Simulation summary

crystal & case & method & remark & result \\
\hline
gas-phase dissociation Si(iBu)F2 → SiF2 + iBu & - & ωB97M-V//ωB97X-D3(BJ) & not checked against measurements & bond strength (BDE, 0 K) 1.50 eV \\
gas-phase reaction Si(CH3)3(NHSi(CH3)3) + Si(OH)(OSiH3)3 → Si(CH3)3(OSi(OSiH3)3) + Si(CH3)3(NH2) & second reactant: a molecular model of a lone silanol; surface modeled: silica & transition-state theory with Eckart tunneling on ωB97M-V//ωB97X-D3(BJ) & not checked against measurements & base-10 logarithm of the high-pressure-limit probability of reaction per collision at 100 °C -16.5; base-10 logarithm of the high-pressure-limit probability of reaction per collision at 200 °C -15.0; base-10 logarithm of the high-pressure-limit probability of reaction per collision at 300 °C -14.0; base-10 logarithm of the high-pressure-limit probability of reaction per collision at 400 °C -13.3 \\
glassy Si4O5N2 & one Xe atom, static, min.-energy site, 1 cell, d(center–nearest atom) = 2.12 Å in pristine glass, min. contact d(Xe···O) = 3.06 Å & r2SCAN+rVV10 & a learned potential made the glass; bonds of the glass change & xenon partial charge from Bader analysis 0.04 e; Δr_max of the host atoms 1.71 angstrom; distortion energy of the glass matrix 0.28 eV; residual strain energy after gas removal 0.13 eV \\
unsupported 8-cation-layer (110) slab cleaved from ferroelectric o-HfO2 (Pca21) & polar c axis, coverage of 1 H2O per 36 Å² on each face & r2SCAN+rVV10 & not checked against measurements & interlayer relaxation between cation layers 1 and 2 relative to the bulk (numbered from the surface, averaged over both faces) -7.9 %; interlayer relaxation between cation layers 2 and 3 relative to the bulk (numbered from the surface, averaged over both faces) 3.5 %; interlayer relaxation between cation layers 3 and 4 relative to the bulk (numbered from the surface, averaged over both faces) -2.0 %; interlayer relaxation between cation layers 4 and 5 relative to the bulk (numbered from the surface, averaged over both faces) 1.1 % \\